Calculated properties

Crystal; Symmetry; System; Method; Remark; Result
rutile GeO2; P42/mnm; Cu on Ge's site, charge 0, spin 3/2, about Cs symmetry, nucleus: O with 2 Ge at 1.84 to 1.86 Å and 1 Cu at 1.93 Å, 1.93 Å from the atom with the most spin; DD-PBE0 on HSE06 geometries; -; "isotropic ¹⁷O HFCC -22.4 MHz; anisotropic ¹⁷O hyperfine coupling constant b (A∥ = a + 2b) -9.09 MHz; ¹⁷O quadrupole coupling constant 8.50 MHz; spin-up minus spin-down electron count in the atom's Voronoi cell 0.151 electrons"
YAl3N4; Cm; Pd on Al's site, an ordered alloy, on the 2a site with 4 N neighbours at a mean 1.95 Å, in the growth that favours it most, with chemical potentials relative to the elements of -0.22 eV for Pd and -2.23 eV for Al; r²SCAN with HSE06 band edges; "the host itself is unstable; the chemical potentials are unsure; not checked against measurements"; "formation energy at the VBM for charge state +2 2.00 eV; formation energy at the VBM for charge state +1 2.91 eV; formation energy at the VBM for charge state 0 3.91 eV; formation energy at the VBM for charge state -1 5.84 eV; formation energy at the VBM for charge state -2 8.38 eV; formation energy at the VBM for charge state -3 11.67 eV"
CH₂ adsorbed on Mo(110) already carrying 8.9 Cl adatoms per square nanometre; -; 1.12 nm² cell; rev-vdW-DF2; the layer rearranges into a higher form than its reference, and a lower one may exist; "minimum adsorbate–surface C–Mo distance 2.19 Å; minimum adsorbate–surface H–Mo distance 1.97 Å; maximum C–H bond distance in the adsorbate 1.16 Å"
NbP; I4₁md, No. 109; unsupported 1.09-nm-thick nanosheet with (112) faces, made, 10 atomic layers, unlike faces with the top one Nb-terminated, with 3.4 O atoms/nm² adsorbed in an ordered layer on the top face; DFT-r2SCAN; "not checked against measurements; for the clean film: magnetic here, unlike the bulk, perhaps spuriously"; E_ads per O atom (vs. ½ O₂, negative = exothermic, ZPE excluded) -4.19 eV
Al-backed O dangling bond with its O replaced by Cl, near the amorphous-Al₂O₃/monolayer-WSe₂ interface; -; 1.2 Å into the amorphous Al2O3 from interface 2; HISS; "one site in one model; the defect moves or rebonds away from this site; includes a wider rearrangement of the stack; not checked against measurements"; passivation reaction energy (negative if exothermic) exchanging atoms with Cl2 molecules and O2 molecules (Fermi level at mid-gap of monolayer WSe2) 1.30 eV
bixbyite In₂O₃; -; complex formed by a hydrogen interstitial and a molybdenum atom occupying an indium lattice site, on the In site with 6 O neighbours at a mean 2.19 Å, net spin 1 μB at charge +3 and 2 μB at charge +2; DFT-HSE06; "the pair isn't bound at some charges; the host also self-traps holes; such values missed their lab check"; spectral width of the emission at T = 0 K (h⁺ capture, initial q = +2) 0.48 eV
non-crystalline Ga-Zn oxide of metal composition Ga:Zn = 1:5; -; "O atom (neighbours Ga at 1.80 Å (which has 3 O), Zn at 2.06 Å (4 O), Zn at 2.11 Å (4 O), Zn at 2.16 Å (4 O); 2.41 Å from the defect) at an O vacancy (charge +2; the missing O was bonded to 2 Ga and 1 Zn; nearest metals Ga at 1.9 Å, Zn at 2.2 Å, Zn at 3.3 Å, Zn at 3.5 Å and Zn at 3.5 Å), 1 eV broadening, energy scale calibrated to ZnO's measured peak"; r²SCAN with half a core hole; "not checked against measurements; a learned potential made the glass; includes a lasting rearrangement of the glass"; "σ_peak (O K-edge absorption, 1st of 5 peaks) 1.03 Mb; O K-edge absorption cross section at the 2nd of 5 peaks 0.85 Mb; oxygen K-edge X-ray absorption cross section at peak 3 of 5 0.99 Mb; cross section at the 4th of 5 maxima in the O K-edge XANES 0.76 Mb; cross section at the 5th of 5 maxima in the O K-edge XANES 0.55 Mb"
non-crystalline In-Ga oxide of metal composition In:Ga = 1:5; -; "O atom (bonded to 1 In and 2 Ga; 2.77 Å from the defect) at an O vacancy (charge +2; the missing O was bonded to 3 Ga; nearest metals Ga at 1.6 Å, Ga at 2.0 Å, Ga at 2.1 Å, In at 2.9 Å and Ga at 3.6 Å)"; DFT-r2SCAN; "such values missed their lab check; a learned potential made the glass"; "¹⁷O QCC (C_Q) 5.78 MHz; quadrupolar asymmetry parameter ηQ 0.48"
VN; P-6m2, No. 187; osmium diffusion by exchange with a vacancy, on V's site, paired with a vacancy of V; DFT-r2SCAN; -; "Bader atomic charge of osmium in the transition-state configuration 1.07 e; μ(Os) at the transition state 0 μ_B; defect relaxation volume in the saddle-point configuration 5.2 Å3; d_min(Os-N) at the TS 2.02 Å"
reaction of H₂SO₄ with In(OH)₂(H₂O)–PH₂ (model compound for InP) that cleaves the In–P linkage in aqueous solution; -; 3 further explicit waters, etchant at 1 mol/L, its parts already together, a path on which the metal first binds the new group; PBE0-D3(BJ)/SMD//B3LYP-D4; "this method missed its lab check; the change with temperature is unreliable; the metal has fewer neighbors than in many solids, so may react far more easily than its film; the metal may hold too few waters; ωB97M-V's barriers on metals are below measured ones"; log10 of the reaction rate per bond in 1/s from the Eyring equation at 80 °C with the preassociated etchant complex at 1 M 1.9
gaseous SiCl2(NH2)2; -; name: diaminodichlorosilane; binary-encounter-Bethe (BEB) theory on G0W0 levels//ωB97X-D3(BJ); this method missed its lab check; maximum total electron-impact ionization cross section 15.0 Å²
4H-SiC; P63mc; As on Si's site next to Be on Si's site, 4H polytype, charge -1, on the Si site with 4 C at 1.89 to 1.90 Å; DFT-r2SCAN; -; "net atomic charge from Bader analysis for one Si atom 3.4 Å from the center of the defect 2.74 e; avg. Bader charge (4 Si sites, 4.0 Å from defect center) 2.74 e; net atomic charge from Bader analysis for one Si atom 4.5 Å from the center of the defect 2.73 e"
freestanding (101)-oriented Hf₀.₅Zr₀.₅O₂ thin film 8 cation layers thick, cut from the ferroelectric orthorhombic Pca2_1 phase; -; polar axis c, Hf and Zr in alternate planes, at -3% biaxial strain, bare; r²SCAN+rVV10; "not checked against measurements; it may have no barrier to the lower form; only metastable; the k-mesh can miss a band edge"; "electron affinity from the bulk CBM at the positive polar surface 0.95 eV; electron affinity of the P− face measured from the bulk EC 3.44 eV"
ZnTe; F-43m, No. 216; in shear on (111) along [1-10], other stresses relaxed; DFT-r2SCAN; -; "relative change in shear-plane spacing at 1.4% shear strain 0.0 %; relative change in shear-plane spacing at 3.5% shear strain 0.0 %; relative change in shear-plane spacing at 7% shear strain 0.0 %; relative change in shear-plane spacing at 10.5% shear strain 0.1 %; relative change in shear-plane spacing at 14% shear strain 0.2 %; relative change in shear-plane spacing at 17.5% shear strain 0.1 %"
Ga at the Σ5 (001) twist grain boundary in fcc Cu; -; one solute atom per 0.64 nm²; RPBE; only its sign in r2SCAN was checked against measurements; Rice-Wang change in work of separation per solute atom, solute at its most stable site on either fracture surface (negative if embrittling) -0.21 eV
B4 ZnO; -; gold interstitial, in the lowest form on its migration path; DFT-HSE06; "a rival form or path lies close; not checked against measurements"; "relaxation volume in charge state +1 with the Fermi level at the valence band maximum 22.6 Å3; trace of the relaxation volume tensor for q = +1, EF at the CBM 25.2 Å3"